Relaxed structures from a DFT study of these cases:
- a 2-atom Co cluster on bare rutile TiO2(110)
- a single Co adatom on bare rutile TiO2(110)
- a 3-atom Co cluster on bare rutile TiO2(110)
- a 4-atom Co cluster on bare rutile TiO2(110)
- a 5-atom Co cluster on bare rutile TiO2(110)
- a 6-atom Co cluster on bare rutile TiO2(110)

They can include metastable forms and reference structures, such as a clean host or a free molecule. Learned potentials proposed many of the starting structures, and made any amorphous part.

A slab (Co4H12O78Ti36, net moment 6.2 μB), relaxed in PBEsol with the first 54 atoms held:
130
Lattice="10.9719 0 0 3.3121 10.4601 0 0 0 28.6" pbc="T T F"
H 0.693 0.504 2
H 3.074 2.247 2
H 5.455 3.991 2
H 7.836 5.734 2
H 10.216 7.477 2
H 12.597 9.221 2
H 6.2 1.511 2.433
O 2.484 1.582 2.391
O 4.865 3.325 2.391
H 8.581 3.255 2.433
H 10.962 4.998 2.433
O 7.245 5.068 2.391
H 2.371 6.741 2.433
O 9.626 6.812 2.391
H 4.751 8.485 2.433
O 12.007 8.555 2.391
H 7.132 10.228 2.433
O 3.415 10.298 2.391
O 6.676 0.872 3.001
O 9.057 2.615 3.001
O 11.438 4.358 3.001
O 2.846 6.102 3.001
O 5.227 7.845 3.001
O 7.608 9.588 3.001
Ti 0 0 4.27
Ti 5.486 0 4.27
O 9.032 0.152 4.27
O 4.321 1.591 4.27
Ti 2.381 1.743 4.27
Ti 7.867 1.743 4.27
O 11.413 1.895 4.27
O 6.701 3.335 4.27
Ti 4.761 3.487 4.27
Ti 10.247 3.487 4.27
O 2.821 3.639 4.27
O 9.082 5.078 4.27
Ti 1.656 5.23 4.27
Ti 7.142 5.23 4.27
O 5.202 5.382 4.27
O 11.463 6.822 4.27
Ti 4.037 6.973 4.27
Ti 9.523 6.973 4.27
O 7.583 7.125 4.27
O 2.871 8.565 4.27
Ti 6.417 8.717 4.27
Ti 11.903 8.717 4.27
O 9.964 8.869 4.27
O 5.252 10.308 4.27
O 6.676 0.872 5.538
O 9.057 2.615 5.538
O 11.438 4.358 5.538
O 2.846 6.102 5.538
O 5.227 7.845 5.538
O 7.608 9.588 5.538
O 2.413 1.749 6.299
O 4.762 3.47 6.298
O 7.157 5.225 6.3
O 9.542 6.968 6.311
O 11.92 8.709 6.312
O 3.329 10.454 6.301
Ti 8.325 6.076 7.443
O 8.642 0.704 7.545
Ti 1.259 0.896 7.454
O 7.126 2.767 7.539
Ti 5.913 4.324 7.474
O 9.502 4.518 7.545
O 11.875 6.265 7.548
Ti 10.733 7.835 7.466
O 9.578 9.416 7.539
Ti 13.13 9.602 7.451
Ti 6.7 0.868 7.62
O 4.741 1.014 7.58
O 11.008 2.449 7.552
Ti 3.609 2.605 7.574
Ti 9.066 2.623 7.647
O 2.423 4.2 7.582
Ti 11.456 4.343 7.634
O 4.808 5.942 7.571
O 7.182 7.662 7.55
O 3.294 8.013 7.55
O 5.679 9.742 7.562
Ti 2.853 6.105 7.665
Ti 5.233 7.846 7.668
Ti 7.63 9.563 7.651
O 2.357 1.723 8.812
O 4.81 3.485 8.801
O 7.201 5.204 8.838
O 14.275 10.442 8.841
O 9.539 6.983 8.863
O 11.914 8.713 8.862
O 6.729 0.854 9.524
O 9.041 2.627 9.546
O 11.407 4.391 9.529
O 2.816 6.179 9.537
O 7.663 9.498 9.534
O 5.233 7.867 9.563
O 4.286 1.548 10.642
Ti 7.184 5.258 10.621
Ti 9.525 6.997 10.644
Ti 11.922 8.721 10.646
Ti 3.315 10.434 10.621
Ti 2.319 1.744 10.694
Ti 4.764 3.54 10.74
O 2.757 3.624 10.726
O 5.307 5.426 10.822
Ti 8.864 10.456 10.838
O 11.38 1.825 10.943
Ti 12.575 5.276 10.909
O 5.171 10.301 10.926
O 9.044 0.101 11.011
Ti 7.972 1.761 10.977
Ti 10.272 3.517 11.002
O 9.11 5.156 11
O 11.448 6.876 11.036
Ti 4.067 6.95 11.003
O 7.64 7.121 11.024
O 2.827 8.564 11.029
Ti 6.404 8.71 10.994
O 10.001 8.852 11.027
O 6.759 3.446 11.126
O 6.617 0.996 12.085
O 9.098 2.619 12.093
O 11.513 4.322 12.069
O 3.017 5.792 12.085
O 5.237 7.833 12.086
O 7.495 9.803 12.096
Co 3.941 1.192 12.531
Co 3.383 3.766 12.572
Co 5.75 2.64 12.692
Co 4.216 2.635 14.245

A slab (Co4H12O78Ti36, net moment 6.2 μB), relaxed in rev-vdW-DF2 with the first 54 atoms held:
130
Lattice="10.9719 0 0 3.3121 10.4601 0 0 0 28.6" pbc="T T F"
H 0.693 0.504 2
H 3.074 2.247 2
H 5.455 3.991 2
H 7.836 5.734 2
H 10.216 7.477 2
H 12.597 9.221 2
H 6.2 1.511 2.433
O 2.484 1.582 2.391
O 4.865 3.325 2.391
H 8.581 3.255 2.433
H 10.962 4.998 2.433
O 7.245 5.068 2.391
H 2.371 6.741 2.433
O 9.626 6.812 2.391
H 4.751 8.485 2.433
O 12.007 8.555 2.391
H 7.132 10.228 2.433
O 3.415 10.298 2.391
O 6.676 0.872 3.001
O 9.057 2.615 3.001
O 11.438 4.358 3.001
O 2.846 6.102 3.001
O 5.227 7.845 3.001
O 7.608 9.588 3.001
Ti 0 0 4.27
Ti 5.486 0 4.27
O 9.032 0.152 4.27
O 4.321 1.591 4.27
Ti 2.381 1.743 4.27
Ti 7.867 1.743 4.27
O 11.413 1.895 4.27
O 6.701 3.335 4.27
Ti 4.761 3.487 4.27
Ti 10.247 3.487 4.27
O 2.821 3.639 4.27
O 9.082 5.078 4.27
Ti 1.656 5.23 4.27
Ti 7.142 5.23 4.27
O 5.202 5.382 4.27
O 11.463 6.822 4.27
Ti 4.037 6.973 4.27
Ti 9.523 6.973 4.27
O 7.583 7.125 4.27
O 2.871 8.565 4.27
Ti 6.417 8.717 4.27
Ti 11.903 8.717 4.27
O 9.964 8.869 4.27
O 5.252 10.308 4.27
O 6.676 0.872 5.538
O 9.057 2.615 5.538
O 11.438 4.358 5.538
O 2.846 6.102 5.538
O 5.227 7.845 5.538
O 7.608 9.588 5.538
O 2.411 1.749 6.314
O 4.763 3.474 6.312
O 7.153 5.225 6.313
O 9.541 6.968 6.322
O 11.919 8.71 6.322
O 3.331 10.457 6.313
Ti 1.26 0.895 7.483
Ti 5.916 4.321 7.498
Ti 8.326 6.076 7.463
Ti 10.729 7.84 7.487
Ti 13.133 9.6 7.467
O 8.642 0.702 7.568
Ti 6.694 0.871 7.635
O 4.741 1.017 7.595
O 11.01 2.448 7.581
Ti 3.599 2.611 7.593
O 7.125 2.768 7.559
O 2.424 4.198 7.603
O 9.5 4.519 7.566
O 4.807 5.939 7.597
O 11.873 6.267 7.568
O 7.183 7.661 7.575
O 3.291 8.014 7.572
O 9.579 9.415 7.56
O 5.678 9.745 7.584
Ti 9.069 2.615 7.689
Ti 11.449 4.349 7.661
Ti 2.853 6.107 7.687
Ti 5.237 7.841 7.715
Ti 7.625 9.568 7.679
O 4.811 3.479 8.845
O 2.365 1.723 8.852
O 7.202 5.203 8.876
O 9.539 6.981 8.898
O 11.911 8.714 8.897
O 14.276 10.443 8.874
O 6.723 0.856 9.562
O 9.04 2.629 9.592
O 11.404 4.397 9.572
O 2.812 6.179 9.574
O 5.229 7.87 9.603
O 7.66 9.51 9.573
O 4.29 1.556 10.727
Ti 2.323 1.75 10.747
Ti 7.184 5.253 10.665
Ti 9.522 6.998 10.687
Ti 11.914 8.728 10.687
Ti 3.319 10.435 10.662
O 2.767 3.637 10.779
Ti 4.761 3.551 10.783
Ti 5.557 0.008 10.88
Ti 12.577 5.291 10.942
O 5.296 5.427 10.875
Ti 7.972 1.763 11.033
O 11.38 1.831 10.994
O 5.176 10.302 10.971
O 9.043 0.108 11.058
Ti 10.28 3.521 11.075
O 9.108 5.154 11.058
O 11.444 6.88 11.087
Ti 4.059 6.963 11.07
O 7.634 7.122 11.067
O 2.826 8.568 11.078
Ti 6.414 8.715 11.059
O 9.995 8.856 11.073
O 6.749 3.442 11.175
O 6.614 0.998 12.145
O 11.533 4.319 12.138
O 2.994 5.828 12.148
O 9.097 2.622 12.167
O 5.237 7.838 12.159
O 7.502 9.793 12.163
Co 3.907 1.188 12.645
Co 3.334 3.758 12.672
Co 5.729 2.661 12.797
Co 4.183 2.664 14.366

A slab (Co5H12O78Ti36, net moment 11 μB), relaxed in r2SCAN+rVV10 with the first 54 atoms held:
131
Lattice="10.9719 0 0 3.3121 10.4601 0 0 0 28.6" pbc="T T F"
H 0.693 0.504 2
H 3.074 2.247 2
H 5.455 3.991 2
H 7.836 5.734 2
H 10.216 7.477 2
H 12.597 9.221 2
H 6.2 1.511 2.433
O 2.484 1.582 2.391
O 4.865 3.325 2.391
H 8.581 3.255 2.433
H 10.962 4.998 2.433
O 7.245 5.068 2.391
H 2.371 6.741 2.433
O 9.626 6.812 2.391
H 4.751 8.485 2.433
O 12.007 8.555 2.391
H 7.132 10.228 2.433
O 3.415 10.298 2.391
O 6.676 0.872 3.001
O 9.057 2.615 3.001
O 11.438 4.358 3.001
O 2.846 6.102 3.001
O 5.227 7.845 3.001
O 7.608 9.588 3.001
Ti 0 0 4.27
Ti 5.486 0 4.27
O 9.032 0.152 4.27
O 4.321 1.591 4.27
Ti 2.381 1.743 4.27
Ti 7.867 1.743 4.27
O 11.413 1.895 4.27
O 6.701 3.335 4.27
Ti 4.761 3.487 4.27
Ti 10.247 3.487 4.27
O 2.821 3.639 4.27
O 9.082 5.078 4.27
Ti 1.656 5.23 4.27
Ti 7.142 5.23 4.27
O 5.202 5.382 4.27
O 11.463 6.822 4.27
Ti 4.037 6.973 4.27
Ti 9.523 6.973 4.27
O 7.583 7.125 4.27
O 2.871 8.565 4.27
Ti 6.417 8.717 4.27
Ti 11.903 8.717 4.27
O 9.964 8.869 4.27
O 5.252 10.308 4.27
O 6.676 0.872 5.538
O 9.057 2.615 5.538
O 11.438 4.358 5.538
O 2.846 6.102 5.538
O 5.227 7.845 5.538
O 7.608 9.588 5.538
O 0.002 0 6.295
O 2.384 1.744 6.282
O 4.789 3.505 6.292
O 7.133 5.221 6.293
O 9.537 6.982 6.282
O 11.918 8.725 6.295
Ti 1.221 0.868 7.433
Ti 3.642 2.651 7.448
Ti 8.293 6.053 7.449
Ti 10.72 7.828 7.433
O 4.74 1.018 7.529
O 9.513 4.512 7.529
O 11.877 6.261 7.53
O 3.285 8.011 7.534
Ti 13.101 9.594 7.487
O 5.672 9.753 7.53
O 8.63 0.712 7.552
Ti 6.68 0.883 7.65
O 11.015 2.455 7.562
O 7.126 2.766 7.563
O 2.413 4.201 7.572
Ti 11.45 4.342 7.607
Ti 5.949 4.376 7.628
O 4.795 5.949 7.601
O 7.181 7.692 7.572
O 9.561 9.425 7.562
Ti 7.628 9.579 7.606
Ti 9.055 2.619 7.65
Ti 2.838 6.116 7.672
Ti 5.227 7.86 7.675
O 2.38 1.699 8.799
O 4.758 3.421 8.791
O 7.219 5.223 8.791
O 9.579 6.971 8.799
O 11.929 8.725 8.839
O 3.311 10.449 8.838
O 11.41 4.389 9.546
O 2.783 6.189 9.548
O 5.175 7.94 9.549
O 7.597 9.632 9.546
O 6.69 0.875 9.551
O 9.061 2.61 9.551
O 5.181 5.422 10.508
Ti 2.324 1.726 10.575
Ti 9.568 7.031 10.574
Ti 11.972 8.767 10.654
Ti 14.226 10.418 10.654
O 2.711 3.576 10.812
Ti 4.661 3.571 10.763
Ti 7.104 5.36 10.763
O 7.686 7.22 10.811
O 6.659 3.404 10.853
Ti 10.289 3.455 10.91
Ti 4.045 6.959 10.913
Ti 8.813 10.41 10.907
O 4.204 1.587 10.969
Ti 7.843 1.773 10.984
O 11.397 1.873 10.977
O 9.132 5.195 10.968
Ti 12.538 5.241 10.982
O 11.471 6.881 11.029
Ti 6.432 8.805 10.984
O 10 8.884 10.976
O 5.203 10.326 11.028
O 9.017 0.182 11.085
O 2.885 8.556 11.115
O 6.51 1.07 12.12
O 8.926 2.838 12.119
O 11.402 4.374 12.091
O 3.026 5.861 12.119
O 5.412 7.607 12.119
O 7.611 9.63 12.09
Co 4.835 2.085 12.806
Co 6.316 3.872 12.778
Co 8.468 4.745 12.806
Co 4.144 4.556 13.042
Co 6.319 6.149 13.043

A slab (Co5H12O78Ti36, net moment 9 μB), relaxed in r2SCAN+rVV10 with the first 54 atoms held:
131
Lattice="10.9719 0 0 3.3121 10.4601 0 0 0 28.6" pbc="T T F"
H 0.693 0.504 2
H 3.074 2.247 2
H 5.455 3.991 2
H 7.836 5.734 2
H 10.216 7.477 2
H 12.597 9.221 2
H 6.2 1.511 2.433
O 2.484 1.582 2.391
O 4.865 3.325 2.391
H 8.581 3.255 2.433
H 10.962 4.998 2.433
O 7.245 5.068 2.391
H 2.371 6.741 2.433
O 9.626 6.812 2.391
H 4.751 8.485 2.433
O 12.007 8.555 2.391
H 7.132 10.228 2.433
O 3.415 10.298 2.391
O 6.676 0.872 3.001
O 9.057 2.615 3.001
O 11.438 4.358 3.001
O 2.846 6.102 3.001
O 5.227 7.845 3.001
O 7.608 9.588 3.001
Ti 0 0 4.27
Ti 5.486 0 4.27
O 9.032 0.152 4.27
O 4.321 1.591 4.27
Ti 2.381 1.743 4.27
Ti 7.867 1.743 4.27
O 11.413 1.895 4.27
O 6.701 3.335 4.27
Ti 4.761 3.487 4.27
Ti 10.247 3.487 4.27
O 2.821 3.639 4.27
O 9.082 5.078 4.27
Ti 1.656 5.23 4.27
Ti 7.142 5.23 4.27
O 5.202 5.382 4.27
O 11.463 6.822 4.27
Ti 4.037 6.973 4.27
Ti 9.523 6.973 4.27
O 7.583 7.125 4.27
O 2.871 8.565 4.27
Ti 6.417 8.717 4.27
Ti 11.903 8.717 4.27
O 9.964 8.869 4.27
O 5.252 10.308 4.27
O 6.676 0.872 5.538
O 9.057 2.615 5.538
O 11.438 4.358 5.538
O 2.846 6.102 5.538
O 5.227 7.845 5.538
O 7.608 9.588 5.538
O 2.413 1.719 6.288
O 4.796 3.468 6.306
O 7.164 5.202 6.306
O 9.552 6.946 6.288
O 11.958 8.706 6.296
O 3.323 10.416 6.296
Ti 3.593 2.561 7.43
Ti 8.395 6.074 7.429
Ti 10.795 7.871 7.45
O 8.633 0.707 7.549
Ti 1.159 0.81 7.45
O 11.021 2.451 7.517
O 2.431 4.179 7.523
Ti 5.993 4.318 7.475
O 4.817 5.919 7.522
O 7.196 7.668 7.523
O 9.562 9.417 7.517
Ti 6.711 0.838 7.629
O 4.747 1.017 7.578
Ti 9.089 2.573 7.628
O 7.13 2.76 7.569
Ti 11.473 4.341 7.597
O 9.511 4.507 7.578
Ti 2.884 6.058 7.633
O 11.895 6.238 7.588
Ti 5.269 7.798 7.637
O 3.31 7.977 7.613
Ti 13.138 9.544 7.612
Ti 7.622 9.556 7.596
O 5.689 9.728 7.588
O 0.032 0.06 8.804
O 2.407 1.783 8.817
O 9.49 6.97 8.817
O 11.85 8.714 8.804
O 4.786 3.486 8.873
O 7.148 5.216 8.873
O 6.71 0.85 9.556
O 9.079 2.584 9.556
O 11.493 4.282 9.554
O 2.944 5.968 9.558
O 5.337 7.72 9.558
O 7.674 9.52 9.553
O 2.927 8.5 10.496
Ti 2.456 1.724 10.581
Ti 9.529 6.903 10.582
Ti 4.808 3.476 10.652
Ti 7.148 5.19 10.652
Ti 11.979 8.571 10.744
Ti 3.439 10.351 10.744
O 11.396 6.701 10.806
O 5.398 10.343 10.805
O 9.109 0.057 10.857
Ti 10.267 3.491 10.906
Ti 4.049 6.954 10.855
Ti 8.788 10.443 10.905
O 4.38 1.603 10.978
Ti 7.907 1.688 10.958
O 0.595 1.876 10.98
O 6.727 3.31 11.034
O 9.063 5.033 10.978
Ti 1.663 5.126 10.979
Ti 6.514 8.678 10.98
O 9.945 8.723 10.98
O 2.929 3.594 11.052
O 5.253 5.324 11.064
O 7.603 7.016 11.053
O 6.838 0.63 12.113
O 9.246 2.394 12.113
O 11.466 4.293 12.089
O 2.707 6.308 12.112
O 5.08 8.047 12.112
O 7.668 9.548 12.088
Co 10.919 1.369 12.808
Co 10.626 9.189 12.808
Co 12.785 10.021 12.766
Co 12.763 7.756 13.053
Co 3.978 9.358 13.054

A slab (Co5H12O78Ti36, net moment 10.8 μB), relaxed in r2SCAN+rVV10 with the first 54 atoms held:
131
Lattice="10.9719 0 0 3.3121 10.4601 0 0 0 28.6" pbc="T T F"
H 0.693 0.504 2
H 3.074 2.247 2
H 5.455 3.991 2
H 7.836 5.734 2
H 10.216 7.477 2
H 12.597 9.221 2
H 6.2 1.511 2.433
O 2.484 1.582 2.391
O 4.865 3.325 2.391
H 8.581 3.255 2.433
H 10.962 4.998 2.433
O 7.245 5.068 2.391
H 2.371 6.741 2.433
O 9.626 6.812 2.391
H 4.751 8.485 2.433
O 12.007 8.555 2.391
H 7.132 10.228 2.433
O 3.415 10.298 2.391
O 6.676 0.872 3.001
O 9.057 2.615 3.001
O 11.438 4.358 3.001
O 2.846 6.102 3.001
O 5.227 7.845 3.001
O 7.608 9.588 3.001
Ti 0 0 4.27
Ti 5.486 0 4.27
O 9.032 0.152 4.27
O 4.321 1.591 4.27
Ti 2.381 1.743 4.27
Ti 7.867 1.743 4.27
O 11.413 1.895 4.27
O 6.701 3.335 4.27
Ti 4.761 3.487 4.27
Ti 10.247 3.487 4.27
O 2.821 3.639 4.27
O 9.082 5.078 4.27
Ti 1.656 5.23 4.27
Ti 7.142 5.23 4.27
O 5.202 5.382 4.27
O 11.463 6.822 4.27
Ti 4.037 6.973 4.27
Ti 9.523 6.973 4.27
O 7.583 7.125 4.27
O 2.871 8.565 4.27
Ti 6.417 8.717 4.27
Ti 11.903 8.717 4.27
O 9.964 8.869 4.27
O 5.252 10.308 4.27
O 6.676 0.872 5.538
O 9.057 2.615 5.538
O 11.438 4.358 5.538
O 2.846 6.102 5.538
O 5.227 7.845 5.538
O 7.608 9.588 5.538
O 2.398 1.734 6.296
O 4.784 3.48 6.307
O 7.159 5.214 6.306
O 9.544 6.964 6.293
O 11.942 8.72 6.294
O 3.317 10.44 6.296
Ti 3.556 2.605 7.43
Ti 8.368 6.12 7.431
Ti 1.163 0.814 7.474
O 11.011 2.455 7.547
O 2.426 4.19 7.549
Ti 5.987 4.329 7.468
O 4.804 5.927 7.548
O 7.193 7.67 7.541
Ti 10.786 7.879 7.462
O 8.624 0.71 7.58
O 4.734 1.022 7.56
Ti 9.091 2.607 7.6
O 7.121 2.774 7.555
Ti 11.448 4.364 7.619
O 9.505 4.509 7.557
Ti 2.872 6.096 7.642
O 11.884 6.241 7.553
Ti 5.245 7.817 7.617
O 3.308 7.988 7.577
O 9.57 9.425 7.557
Ti 7.626 9.594 7.6
Ti 13.113 9.586 7.573
O 5.684 9.741 7.568
Ti 6.685 0.869 7.669
O 0.029 0.028 8.807
O 2.395 1.783 8.837
O 9.537 6.933 8.829
O 11.921 8.661 8.805
O 4.785 3.487 8.871
O 7.154 5.221 8.871
O 5.274 7.779 9.54
O 7.648 9.559 9.533
O 6.633 0.927 9.565
O 9.044 2.651 9.55
O 11.459 4.348 9.566
O 2.87 6.061 9.559
Ti 2.422 1.793 10.607
Ti 4.807 3.481 10.646
Ti 7.162 5.215 10.645
Ti 9.506 6.969 10.598
Ti 11.877 8.714 10.735
O 8.997 0.131 10.755
O 2.898 8.573 10.813
Ti 3.381 10.443 10.751
O 5.374 10.384 10.842
Ti 7.944 1.815 10.863
Ti 1.734 5.208 10.948
Ti 6.546 8.719 10.853
O 9.918 8.8 10.862
Ti 5.525 0.032 11.034
O 4.338 1.651 11.015
O 11.523 1.92 11.038
O 6.708 3.361 11.037
O 2.91 3.648 11.02
Ti 10.326 3.575 10.999
O 9.045 5.082 11.018
O 5.245 5.353 11.045
O 11.371 6.784 11.026
Ti 4.127 6.98 10.952
O 7.606 7.066 11.002
O 6.828 0.729 12.14
O 9.204 2.455 12.115
O 11.478 4.388 12.111
O 2.747 6.277 12.125
O 5.158 8.013 12.097
O 7.583 9.615 12.087
Co 10.549 1.043 12.809
Co 12.113 7.417 12.825
Co 13.747 9.109 12.815
Co 4.949 9.927 12.78
Co 11.678 10.082 12.785

A slab (Co5H12O78Ti36, net moment 9 μB), relaxed in r2SCAN+rVV10 with the first 54 atoms held:
131
Lattice="10.9719 0 0 3.3121 10.4601 0 0 0 28.6" pbc="T T F"
H 0.693 0.504 2
H 3.074 2.247 2
H 5.455 3.991 2
H 7.836 5.734 2
H 10.216 7.477 2
H 12.597 9.221 2
H 6.2 1.511 2.433
O 2.484 1.582 2.391
O 4.865 3.325 2.391
H 8.581 3.255 2.433
H 10.962 4.998 2.433
O 7.245 5.068 2.391
H 2.371 6.741 2.433
O 9.626 6.812 2.391
H 4.751 8.485 2.433
O 12.007 8.555 2.391
H 7.132 10.228 2.433
O 3.415 10.298 2.391
O 6.676 0.872 3.001
O 9.057 2.615 3.001
O 11.438 4.358 3.001
O 2.846 6.102 3.001
O 5.227 7.845 3.001
O 7.608 9.588 3.001
Ti 0 0 4.27
Ti 5.486 0 4.27
O 9.032 0.152 4.27
O 4.321 1.591 4.27
Ti 2.381 1.743 4.27
Ti 7.867 1.743 4.27
O 11.413 1.895 4.27
O 6.701 3.335 4.27
Ti 4.761 3.487 4.27
Ti 10.247 3.487 4.27
O 2.821 3.639 4.27
O 9.082 5.078 4.27
Ti 1.656 5.23 4.27
Ti 7.142 5.23 4.27
O 5.202 5.382 4.27
O 11.463 6.822 4.27
Ti 4.037 6.973 4.27
Ti 9.523 6.973 4.27
O 7.583 7.125 4.27
O 2.871 8.565 4.27
Ti 6.417 8.717 4.27
Ti 11.903 8.717 4.27
O 9.964 8.869 4.27
O 5.252 10.308 4.27
O 6.676 0.872 5.538
O 9.057 2.615 5.538
O 11.438 4.358 5.538
O 2.846 6.102 5.538
O 5.227 7.845 5.538
O 7.608 9.588 5.538
O 2.394 1.726 6.302
O 4.787 3.478 6.291
O 7.188 5.235 6.296
O 9.535 6.955 6.316
O 11.915 8.699 6.312
O 3.325 10.443 6.309
Ti 3.613 2.625 7.427
Ti 13.082 9.554 7.443
O 8.633 0.695 7.545
Ti 1.21 0.849 7.459
O 4.745 1.027 7.548
O 11.02 2.439 7.534
O 2.431 4.188 7.534
Ti 6.033 4.391 7.457
Ti 10.678 7.795 7.506
O 5.67 9.745 7.548
Ti 6.698 0.87 7.624
Ti 9.084 2.595 7.637
O 7.131 2.76 7.567
Ti 11.458 4.345 7.58
O 9.516 4.496 7.586
O 4.803 5.94 7.553
Ti 2.865 6.096 7.624
Ti 8.362 6.099 7.589
O 11.894 6.247 7.564
O 7.179 7.687 7.574
Ti 5.24 7.836 7.638
O 3.288 7.995 7.558
O 9.565 9.427 7.552
Ti 7.63 9.585 7.581
O 4.752 3.464 8.825
O 7.137 5.209 8.801
O 2.389 1.732 8.861
O 9.569 6.99 8.857
O 11.928 8.718 8.877
O 3.326 10.453 8.872
O 6.708 0.856 9.55
O 11.503 4.303 9.522
O 7.601 9.63 9.521
O 9.119 2.527 9.555
O 2.868 6.101 9.55
O 5.189 7.894 9.555
Ti 2.393 1.73 10.632
Ti 4.752 3.457 10.595
Ti 3.324 10.446 10.644
O 9.074 5.018 10.722
Ti 7.066 5.15 10.723
O 7.546 7.103 10.725
Ti 11.93 8.713 10.654
Ti 10.378 3.475 10.823
Ti 9.465 6.908 10.805
Ti 6.469 8.813 10.824
Ti 5.572 0.101 10.928
O 6.627 3.291 10.895
Ti 1.802 5.25 10.929
O 5.162 5.292 10.904
O 9.101 0.128 11.039
O 4.283 1.595 10.987
Ti 7.948 1.76 11.025
O 11.456 1.849 11.025
O 2.838 3.57 10.994
O 11.516 6.871 11.036
Ti 4.1 7.014 11.025
O 2.894 8.606 11.032
O 10.05 8.873 11.039
O 5.244 10.331 11.018
O 6.712 0.884 12.093
O 9.004 2.817 12.118
O 11.411 4.463 12.071
O 2.891 6.102 12.093
O 5.426 7.704 12.118
O 7.722 9.501 12.071
Co 8.606 4.691 12.681
Co 7.091 6.755 12.682
Co 10.728 6.154 12.803
Co 9.126 8.338 12.804
Co 8.892 6.488 14.065

A slab (Co5H12O78Ti36, net moment 9.3 μB), relaxed in r2SCAN+rVV10 with the first 54 atoms held:
131
Lattice="10.9719 0 0 3.3121 10.4601 0 0 0 28.6" pbc="T T F"
H 0.693 0.504 2
H 3.074 2.247 2
H 5.455 3.991 2
H 7.836 5.734 2
H 10.216 7.477 2
H 12.597 9.221 2
H 6.2 1.511 2.433
O 2.484 1.582 2.391
O 4.865 3.325 2.391
H 8.581 3.255 2.433
H 10.962 4.998 2.433
O 7.245 5.068 2.391
H 2.371 6.741 2.433
O 9.626 6.812 2.391
H 4.751 8.485 2.433
O 12.007 8.555 2.391
H 7.132 10.228 2.433
O 3.415 10.298 2.391
O 6.676 0.872 3.001
O 9.057 2.615 3.001
O 11.438 4.358 3.001
O 2.846 6.102 3.001
O 5.227 7.845 3.001
O 7.608 9.588 3.001
Ti 0 0 4.27
Ti 5.486 0 4.27
O 9.032 0.152 4.27
O 4.321 1.591 4.27
Ti 2.381 1.743 4.27
Ti 7.867 1.743 4.27
O 11.413 1.895 4.27
O 6.701 3.335 4.27
Ti 4.761 3.487 4.27
Ti 10.247 3.487 4.27
O 2.821 3.639 4.27
O 9.082 5.078 4.27
Ti 1.656 5.23 4.27
Ti 7.142 5.23 4.27
O 5.202 5.382 4.27
O 11.463 6.822 4.27
Ti 4.037 6.973 4.27
Ti 9.523 6.973 4.27
O 7.583 7.125 4.27
O 2.871 8.565 4.27
Ti 6.417 8.717 4.27
Ti 11.903 8.717 4.27
O 9.964 8.869 4.27
O 5.252 10.308 4.27
O 6.676 0.872 5.538
O 9.057 2.615 5.538
O 11.438 4.358 5.538
O 2.846 6.102 5.538
O 5.227 7.845 5.538
O 7.608 9.588 5.538
O 2.415 1.718 6.288
O 4.798 3.467 6.304
O 7.164 5.2 6.304
O 9.552 6.944 6.288
O 11.956 8.706 6.295
O 3.323 10.418 6.295
Ti 3.582 2.572 7.428
Ti 8.387 6.089 7.427
Ti 1.153 0.816 7.457
O 11.022 2.447 7.518
O 2.436 4.174 7.522
Ti 5.982 4.333 7.473
O 4.821 5.912 7.526
O 7.199 7.662 7.521
Ti 10.792 7.877 7.456
O 9.566 9.415 7.518
O 8.636 0.703 7.553
Ti 6.703 0.847 7.63
O 4.744 1.019 7.575
Ti 9.081 2.587 7.63
O 7.126 2.765 7.569
Ti 11.465 4.341 7.604
O 9.51 4.509 7.575
Ti 2.873 6.066 7.626
O 11.897 6.242 7.584
Ti 5.262 7.813 7.63
O 3.307 7.98 7.61
Ti 7.624 9.563 7.603
Ti 13.127 9.559 7.603
O 5.684 9.727 7.585
O 0.033 0.057 8.801
O 2.408 1.778 8.813
O 9.494 6.968 8.813
O 11.852 8.713 8.801
O 4.786 3.482 8.868
O 7.151 5.214 8.868
O 11.49 4.287 9.547
O 7.67 9.525 9.547
O 6.706 0.854 9.553
O 9.076 2.589 9.552
O 2.939 5.975 9.552
O 5.331 7.727 9.553
O 2.925 8.502 10.499
Ti 2.458 1.731 10.58
Ti 4.811 3.473 10.649
Ti 7.15 5.186 10.648
Ti 9.522 6.904 10.58
Ti 11.982 8.571 10.746
Ti 3.439 10.349 10.747
O 9.106 0.061 10.846
O 11.391 6.702 10.81
Ti 4.058 6.945 10.842
O 5.398 10.348 10.809
Ti 10.271 3.49 10.909
Ti 8.79 10.44 10.908
O 4.379 1.604 10.978
Ti 7.912 1.684 10.952
O 11.564 1.881 10.974
O 6.727 3.309 11.035
O 2.925 3.599 11.047
O 9.062 5.034 10.978
Ti 1.665 5.136 10.978
O 7.6 7.022 11.048
Ti 6.507 8.681 10.979
O 9.941 8.727 10.975
O 5.247 5.331 11.059
O 6.839 0.63 12.11
O 9.247 2.394 12.11
O 11.465 4.298 12.085
O 2.705 6.316 12.106
O 5.075 8.052 12.106
O 7.665 9.55 12.085
Co 10.919 1.365 12.806
Co 10.628 9.187 12.805
Co 12.783 10.023 12.754
Co 12.76 7.762 13.044
Co 3.974 9.362 13.044
